La2Ti3O9 (lanthanum titanium oxide) (space group I23) / DFT (r2SCAN) / formation energy per atom -3.47 eV atom⁻¹
thallium indium disulfide-II (space group R-3m) / r2SCAN+rVV10 / formation energy per atom -0.71 eV atom⁻¹
LaWSbO6 (space group P2_1/c) / DFT (PBEsol) / formation energy per atom -2.36 eV atom⁻¹
ThTaN3 (space group Pm-3m) / DFT (r2SCAN) / formation energy per atom -1.49 eV atom⁻¹